Calculations on the gas-phase reaction Rh(CH2CHCH2)3 → Rh(CH2CHCH2) + CH2CHCH2CH2CHCH2 with PBE0-D3(BJ) (remark: the same calculation in ωB97M-V missed its lab check on main-group barriers; the saddle lies below the separated products) yield an activation enthalpy at 298 K (one step) of 113.9 kJ/mol and an activation entropy at 298 K and 1 bar (one step) of -9 J/(mol K).
Calculations on the protonolysis reaction SiH3CH3(g) + HCl(g) → SiH3Cl(g) + CH4(g) with PBE0-D3(BJ)//ωB97X-D3(BJ) (remark: the same calculation in ωB97M-V missed its lab check on activation energies) yield an activation enthalpy at 298 K (from separated reactants, singlet path) of 150.6 kJ/mol.
Calculations on the homogeneous gas reaction of Co(CO)3 with N2O yielding CoO(CO)3 and N2 by transfer of an oxygen atom with ωB97M-V//ωB97X-D3(BJ) (remark: this method missed its lab check on activation energies; a lower saddle may exist) yield an activation enthalpy at 298 K (from separated reactants, quartet path) of 116.7 kJ/mol.
With PW6B95-D3(BJ)//ωB97X-D3(BJ), we obtain for gas-phase silyl group transfer between MoO2Cl2 and SiH4 producing MoO2(SiH3)Cl and HCl (remark: not checked against measurements) an activation enthalpy at 298 K (from separated reactants, singlet path) of 159.0 kJ/mol.
Calculations on the gas-phase reaction Al(CH3CH(CH2)CH3)2(Me-amd) → Al(CH3NC(CH2)NCH3)(CH3CH(CH2)CH3) + CH3CH(CH3)CH3 (Me-amd: N,N'-dimethylacetamidinate) with PBE0-D3(BJ) (remark: the same calculation in ωB97M-V missed its lab check on main-group barriers) yield an activation enthalpy at 298 K (one step) of 234.3 kJ/mol and an activation entropy at 298 K and 1 bar (one step) of -43 J/(mol K).
With PW6B95-D3(BJ)//ωB97X-D3(BJ), we obtain for the gas-phase reaction HF + Si(OSiH3)3 → H + SiF(OSiH3)3 (second reactant: a molecular model of an E′ centre, which is a threefold Si with an unpaired electron; surface modeled: silica) (remark: not checked against measurements) an activation enthalpy at 298 K (from separated reactants, doublet path) of 45.7 kJ/mol.
With r²SCAN-D4//PBE0-D3(BJ), we obtain for the gas-phase reaction ZrCp(NMe2)3 + H2O → ZrCp(NMe2)2(OH) + HNMe2 (remark: not checked against measurements; the reactants first form a complex; the barrier from the reactants' complex may be much higher) an activation enthalpy at 298 K (one step, from separated reactants) of -17.1 kJ/mol.
With ωB97M-V//ωB97X-D3(BJ), we obtain for the gas-phase oxidative addition Rh(C2H4)2(acac) + HCl → RhH(C2H4)2(acac)Cl (acac: acetylacetonate) (remark: this method missed its lab check on activation energies) an activation enthalpy at 298 K (from separated reactants, singlet path) of 62.9 kJ/mol.
With r²SCAN-D4//ωB97X-D3(BJ), we obtain for the gas-phase reaction C6H5NH2 + SiH(NH2)3 → H2 + Si(NH2)3(NHC6H5) (second reactant: a molecular model of a hydride on nitride; surface modeled: silicon nitride) (remark: not checked against measurements) an activation enthalpy at 298 K (from separated reactants, singlet path) of 124.9 kJ/mol.
With PBE0-D3(BJ)//ωB97X-D3(BJ) (ωB97X-V for some structures), we obtain for the gas-phase reaction Ru(cymene) + Si(OH)4 → RuH(OSi(OH)3)(cymene) (second reactant: a molecular model of a silanol, in a model with no Si-H; surface modeled: silica; cymene: p-cymene) (remark: not checked against measurements; another of the model's groups binds in the highest saddle, which may lie too low) an activation enthalpy at 298 K (from separated reactants, singlet path) of -31.9 kJ/mol.
Calculations on the homogeneous gas reaction of MoOCl4 with CO yielding MoCl4 and CO2 by transfer of an oxygen atom with r²SCAN-D4//ωB97X-D3(BJ) (remark: the same calculation in ωB97M-V missed its lab check on activation energies; a far lower saddle may exist) yield an activation enthalpy at 298 K (from separated reactants, triplet path) of 206.8 kJ/mol.
Calculations on the gas-phase reaction SiH3(NHMe) → SiH2 + MeNH2 with PBE0-D3(BJ) (remark: not checked against measurements; the saddle lies below the separated products) yield an activation enthalpy at 298 K (one step) of 272.7 kJ/mol and an activation entropy at 298 K and 1 bar (one step) of -5 J/(mol K).
With ωB97M(2)//PBE0-D3(BJ), we obtain for the gas-phase reaction Zr(OiPr)4 + HF → ZrF(OiPr)3 + iPrOH (remark: not checked against measurements; the reactants first form a complex; the barrier from the reactants' complex may be much higher) an activation enthalpy at 298 K (one step, from separated reactants) of -43.0 kJ/mol.
With r²SCAN-D4//ωB97X-D3(BJ), we obtain for the gas-phase formation of PtHCl(CO)2 and BH2Cl from PtCl2(CO)2 and BH3 via ligand exchange (remark: not checked against measurements) an activation enthalpy at 298 K (from separated reactants, singlet path) of -28.2 kJ/mol.
Calculations on the gas-phase reaction ReO3(OiPr) → ReO3(OH) + propene with r²SCAN-D4//PBE0-D3(BJ) (remark: not checked against measurements) yield an activation enthalpy at 298 K (one step) of 167.0 kJ/mol.
Calculations on the gas-phase reaction H2O + Si(NH2)(OSiH3)3 → NH3 + Si(OH)(OSiH3)3 (second reactant: a molecular model of an amino group on oxide; surface modeled: silicon oxynitride) with PBE0-D3(BJ)//ωB97X-D3(BJ) (remark: not checked against measurements) yield an activation enthalpy at 298 K (from separated reactants, singlet path) of 80.0 kJ/mol.
With ωB97M-V//ωB97X-D3(BJ), we obtain for the bimolecular oxidative-addition reaction between Ni(CO)3(g) and Si2H6(g) producing Ni(SiH3)2(CO)3(g) (remark: this method missed its lab check on activation energies) an activation enthalpy at 298 K (from separated reactants, singlet path) of 12.6 kJ/mol.
Calculations on the gas-phase reaction WCl5 + NH3 → WCl4(NH2) + HCl with ωB97M(2)//PBE0-D3(BJ) (remark: not checked against measurements; spin-orbit coupling is treated only roughly; the barrier from the reactants' complex may be much higher) yield an activation enthalpy at 298 K (one step, from separated reactants) of 14.1 kJ/mol.
With PBE0-D3(BJ)//ωB97X-D3(BJ), we obtain for the gas-phase abstraction Ir(MeCp)(cod) + H → Ir(cyclo[C(CH2)CHCHCHCH])(cod) + H2 (cod: 1,5-cyclooctadiene) (remark: the same calculation in ωB97M-V missed its lab check on activation energies) an activation enthalpy at 298 K (from separated reactants, doublet path) of 14.4 kJ/mol.
With PW6B95-D3(BJ)//ωB97X-D3(BJ), we obtain for the Si(CH3)3 + SiH3Cl abstraction channel of the gas-phase SiCl(CH3)3 + SiH3 reaction (remark: the same calculation in ωB97M-V missed its lab check on activation energies) an activation enthalpy at 298 K (from separated reactants, doublet path) of 78.5 kJ/mol.
With r²SCAN-D4//PBE0-D3(BJ), we obtain for the gas-phase reaction NbCl5 + SiH4 → NbHCl4 + SiH3Cl (remark: not checked against measurements) an activation enthalpy at 298 K (one step, from separated reactants) of 71.8 kJ/mol.
With ωB97M-V//PBE0-D3(BJ), we obtain for the gas-phase reaction Ta(NEt2)5 + NH3 → Ta(NH2)(NEt2)4 + HNEt2 (remark: not checked against measurements; the barrier from the reactants' complex may be much higher) an activation enthalpy at 298 K (one step, from separated reactants) of 32.3 kJ/mol, a Gibbs energy of activation at 298 K and 1 bar (one step, from separated reactants) of 84 kJ/mol, a Gibbs energy of activation at 500 K and 1 bar (one step, from separated reactants) of 118 kJ/mol and a Gibbs energy of activation at 700 K and 1 bar (one step, from separated reactants) of 152 kJ/mol.
With ωB97M-V//PBE0-D3(BJ), we obtain for the gas-phase reaction ZnMe(vinyl) → ZnHMe + C2H2 (remark: not checked against measurements) an activation enthalpy at 298 K (one step) of 237.1 kJ/mol, a Gibbs energy of activation at 298 K and 1 bar (one step) of 238 kJ/mol, a Gibbs energy of activation at 500 K and 1 bar (one step) of 238 kJ/mol and a Gibbs energy of activation at 700 K and 1 bar (one step) of 237 kJ/mol.
Calculations on the gas-phase ligand exchange SiH2Cl2 + BH3 → SiH3Cl + BH2Cl with PW6B95-D3(BJ)//ωB97X-D3(BJ) (remark: not checked against measurements) yield an activation enthalpy at 298 K (from separated reactants, singlet path) of 26.9 kJ/mol.